Computed values

Compound  Functional  Perpendicular height of cobalt measured from the outermost atoms of the clean surface [Å]  Co displacement from the ideal lattice site [Å]  Shortest Co–Ir distance [Å]  Co Bader charge [e]  Change in the slab's magnetic moment [μB]  max. host atom displacement [Å]
Co in place of one Ir atom 0.7 Å below the stepped Ir(211) surface  rev-vdW-DF2  -0.78  0.07  2.59  0.42  2.3  0.08